compound & space group & system & theory & remark & result \\
\hline
Nb3W3Mo & Cm & Cr substituting for W (site 1 of 3), 1 in 12 & r2SCAN meta-GGA & - & mean density of states in a window of roughly ±0.4 eV centred on E_F 0.607 states/eV per atom \\
PdNiGe & P4/nmm & Al substituting for Pd, 1 in 8 & r2SCAN meta-GGA & - & mean density of states in a window of roughly ±0.4 eV centred on E_F 0.375 states/eV per atom \\
CuFe2Ge2 & Pmma, #51 & neutral V_Cu, 30 atoms/cell & DFT (PBEsol) & doubtful & mean density of states in a window of roughly ±0.4 eV centred on E_F 0.756 states/eV per atom; spin polarization P close to the Fermi level -11.61 %; total spin magnetic moment of the cell 3.018 Bohr magnetons; largest local magnetic moment (spin contribution) 1.168 Bohr magnetons \\
η-Mn3N2 & I4/mmm & Pt substituting for Mn (5-fold site), 1 in 24 & r²SCAN+rVV10 & - & mean density of states in a window of roughly ±0.4 eV centred on E_F 0.281 states/eV per atom; spin polarization P close to the Fermi level 14.08 %; total spin magnetic moment of the cell 5.078 Bohr magnetons; largest local magnetic moment (spin contribution) 3.847 Bohr magnetons \\
LaMn7O12 & Im-3 & neutral Mn vacancy (4-fold site), 40-atom cell & DFT (PBEsol) & - & mean density of states in a window of roughly ±0.4 eV centred on E_F 0.285 states/eV per atom; spin polarization P close to the Fermi level 34.83 %; total spin magnetic moment of the cell 48.92 Bohr magnetons; largest local magnetic moment (spin contribution) 3.482 Bohr magnetons \\
SrRh6GeAs3 & P-6m2 & - & BEEF-vdW & - & mean density of states in a window of roughly ±0.4 eV centred on E_F 0.472 states/eV per atom \\
VZrS2Se2 & P-3m1, #164 & - & r²SCAN+D3(BJ) & - & mean density of states in a window of roughly ±0.4 eV centred on E_F 0.350 states/eV per atom; spin polarization P close to the Fermi level 76.20 %; largest local magnetic moment (spin contribution) 1.379 Bohr magnetons \\
InAl5P4Sb2 & P3m1, #156 & neutral Al_Sb (next to 1 Al and 3 In), 48 atoms/cell & DFT-LDA & - & mean density of states in a window of roughly ±0.4 eV centred on E_F 0.081 states/eV per atom \\
NbPd2Al & P4/mmm & neutral Nb-on-Al antisite, 32-atom cell & HSE06 hybrid DFT & - & mean density of states in a window of roughly ±0.4 eV centred on E_F 0.559 states/eV per atom \\
SrAgO2 & P4/mmm, #123 & - & HSE06 hybrid DFT & - & mean density of states in a window of roughly ±0.4 eV centred on E_F 0.120 states/eV per atom \\
Ti3TaGa2N2 & P3m1, #156 & Sn_Ti (site 2 of 3), 1/12 substitution & HSE06 hybrid DFT & - & mean density of states in a window of roughly ±0.4 eV centred on E_F 0.340 states/eV per atom \\
Pd6SiSb2 & P31m, #157 & - & HSE06 hybrid DFT & - & mean density of states in a window of roughly ±0.4 eV centred on E_F 0.272 states/eV per atom \\
Ta4CoSi & P4/mcc, #124 & - & HISS & - & mean density of states in a window of roughly ±0.4 eV centred on E_F 0.479 states/eV per atom \\
CoNi2Sn4 & R-3m & Zn substituting for Ni, 1 in 8 & DFT-LDA & - & mean density of states in a window of roughly ±0.4 eV centred on E_F 0.552 states/eV per atom \\
Sr2NiCuAs2 & P-6m2, #187 & neutral V_Cu, 24 atoms/cell & HSE06 hybrid DFT & doubtful & mean density of states in a window of roughly ±0.4 eV centred on E_F 0.380 states/eV per atom \\
MgZn4 & C2/m, #12 & neutral Zn_Mg, 30 atoms/cell & r²SCAN+D3(BJ)-ATM & - & mean density of states in a window of roughly ±0.4 eV centred on E_F 0.285 states/eV per atom \\
Pd2AgCu9Sn4 & Pm, #6 & Au_Cu (site 3 of 9), 1/18 substitution & r²SCAN+D3(BJ)-ATM & - & mean density of states in a window of roughly ±0.4 eV centred on E_F 0.285 states/eV per atom \\
Mg8Ag2In & Imm2, #44 & Ga_In, 1/4 substitution & r2SCAN meta-GGA & - & mean density of states in a window of roughly ±0.4 eV centred on E_F 0.298 states/eV per atom \\
MgLa2Sn8 & P4/mmm, #123 & neutral H_i, 33 atoms/cell & optB88-vdW & - & mean density of states in a window of roughly ±0.4 eV centred on E_F 0.522 states/eV per atom \\
Ca2Zn4GeSi3 & P-4m2, #115 & neutral V_Zn (site 1 of 3), 30 atoms/cell & optB86b-vdW & - & mean density of states in a window of roughly ±0.4 eV centred on E_F 0.252 states/eV per atom \\
Ag3Cu & P4/nmm & neutral Cu interstitial, 32-atom cell & r2SCAN meta-GGA & - & mean density of states in a window of roughly ±0.4 eV centred on E_F 0.266 states/eV per atom \\
CuAu2Te4 & C2/m, #12 & Br_Te (7-fold site), 1/16 substitution & HISS & - & mean density of states in a window of roughly ±0.4 eV centred on E_F 0.381 states/eV per atom \\
Hf2ZrTiN2 & Amm2, #38 & neutral V_Hf, 24 atoms/cell & BEEF-vdW & - & mean density of states in a window of roughly ±0.4 eV centred on E_F 0.598 states/eV per atom \\
In4Ga2N3As3 & P3m1, #156 & Cd_In (site 4 of 4), 1/16 substitution & DFT (PBEsol) & - & mean density of states in a window of roughly ±0.4 eV centred on E_F 0.159 states/eV per atom \\
CoCu7 & P2/m, #10 & - & DFT (PBEsol) & - & mean density of states in a window of roughly ±0.4 eV centred on E_F 0.556 states/eV per atom; spin polarization P close to the Fermi level -40.43 %; largest local magnetic moment (spin contribution) 1.343 Bohr magnetons \\
Zr8N2O & C2/m, #12 & - & r²SCAN+rVV10 & - & mean density of states in a window of roughly ±0.4 eV centred on E_F 0.559 states/eV per atom \\
TaNb3Ga2 & Amm2, #38 & - & N12 & - & mean density of states in a window of roughly ±0.4 eV centred on E_F 0.865 states/eV per atom; mixing enthalpy with respect to I4/mmm Nb2Ga and I4/mmm Ta2Ga 1.100 meV per atom \\
Zr3Ti5N8 & R-3m, #166 & C_N (site 3 of 4), doped with 4.17% carbon & r2SCAN meta-GGA & - & mean density of states in a window of roughly ±0.4 eV centred on E_F 0.370 states/eV per atom \\
Pd2Ge & P31m & - & HSE06 hybrid DFT & - & mean density of states in a window of roughly ±0.4 eV centred on E_F 0.179 states/eV per atom \\
RuRh2Co2 & P3m1 & - & AM05 & - & mean density of states in a window of roughly ±0.4 eV centred on E_F 1.257 states/eV per atom; spin polarization P close to the Fermi level -7.24 %; largest local magnetic moment (spin contribution) 1.689 Bohr magnetons \\
In2AlN2P & C2, #5 & - & HSE06 hybrid DFT & - & mean density of states in a window of roughly ±0.4 eV centred on E_F 0.052 states/eV per atom \\
Ru7CoAl8 & Cmmm, #65 & neutral Co_Al (next to 8 Ru), 32 atoms/cell & HSE06 hybrid DFT & - & mean density of states in a window of roughly ±0.4 eV centred on E_F 0.435 states/eV per atom; spin polarization P close to the Fermi level -14.72 %; total spin magnetic moment of the cell 7.001 Bohr magnetons; largest local magnetic moment (spin contribution) 2.502 Bohr magnetons \\